Simulation summary

crystal	space group	functional	result
rhombohedral AlMg3Ni4Y16	R3m	r²SCAN	nearest neighbours (Y–Ni) 2.80 Å; nearest neighbours (Mg–Mg) 3.01 Å; nearest neighbours (Mg–Al) 3.03 Å; nearest neighbours (Y–Al) 3.21 Å; nearest neighbours (Y–Mg) 3.34 Å
triclinic I2S2Ta	P-1	r²SCAN+rVV10	nearest neighbours (S–S) 2.03 Å; nearest neighbours (Ta–S) 2.48 Å; nearest neighbours (Ta–I) 2.96 Å
monoclinic Br4CsOV	C2	r²SCAN+rVV10	nearest neighbours (V–O) 1.56 Å; nearest neighbours (V–Br) 2.41 Å; nearest neighbours (Cs–Br) 3.62 Å
rhombohedral Cl6KNa2Np	R3	r²SCAN+rVV10	nearest neighbours (Na–Cl) 2.72 Å; nearest neighbours (Np–Cl) 2.75 Å; nearest neighbours (K–Cl) 3.03 Å
tetragonal AuBaPZn2	I4mm	r²SCAN	nearest neighbours (Au–Zn) 2.59 Å; nearest neighbours (Zn–P) 2.67 Å; nearest neighbours (Ba–P) 3.30 Å
tetragonal CaIn3Mg	I-4m2	r²SCAN	nearest neighbours (In–In) 2.76 Å; nearest neighbours (Mg–In) 2.91 Å; nearest neighbours (Ca–In) 3.52 Å
orthorhombic ordered Hf1.5Zr0.5Co	Fmm2	r²SCAN	nearest neighbours (Hf–Co) 2.68 Å; nearest neighbours (Zr–Co) 2.70 Å
C8H13N3O5	P21	r²SCAN+rVV10	nearest neighbours (H–O) 0.98 Å; nearest neighbours (H–N) 1.04 Å; nearest neighbours (C–H) 1.09 Å; nearest neighbours (C–O) 1.22 Å; nearest neighbours (C–N) 1.36 Å
La3SiO2N3	Fmm2	r²SCAN	nearest neighbours (Si–O) 1.72 Å; nearest neighbours (Si–N) 1.73 Å; nearest neighbours (La–N) 2.42 Å; nearest neighbours (La–O) 2.47 Å
FrRb2Sb	Fm-3m	r²SCAN+rVV10	nearest neighbours (Fr–Rb) 3.85 Å; nearest neighbours (Rb–Sb) 3.85 Å
tetragonal Ag4Ga3La2Sn	P-4m2	r²SCAN	nearest neighbours (Ag–Ga) 2.53 Å; nearest neighbours (Ag–Sn) 2.74 Å; nearest neighbours (La–Ga) 3.39 Å
MgAu3Zn4	Immm	r²SCAN	nearest neighbours (Au–Zn) 2.67 Å; nearest neighbours (Mg–Au) 2.75 Å